Within GW (G₀W₀@r2SCAN), a neutral S vacancy (site 1 of 2) in Cd5S2SeTe2 (Cm) (30-atom cell) is found to have a calculated width of the largest electronic gap close to E_F of 1.756 eV and a calculated ε(lowest unoccupied) − ε(highest occupied) of 1.756 eV.
Within HISS, triclinic VPb2O2F5 (P-1) is found to have a calculated width of the largest electronic gap close to E_F of 4.716 eV and a calculated ε(lowest unoccupied) − ε(highest occupied) of 4.716 eV.
Within DFT (PBEsol), rhombohedral Zn5Mg2S6Se (R3m) is found to have a calculated width of the largest electronic gap close to E_F of 1.747 eV and a calculated ε(lowest unoccupied) − ε(highest occupied) of 1.747 eV.
Within HSE06 hybrid DFT, Ag incorporated on the Cu sublattice (Ag_Cu) (4-fold site) in orthorhombic Cu2Y2O5 (Pnma) (substitution level 1/8) is found to have a calculated width of the largest electronic gap close to E_F of 2.498 eV and a calculated ε(lowest unoccupied) − ε(highest occupied) of 0.000 eV.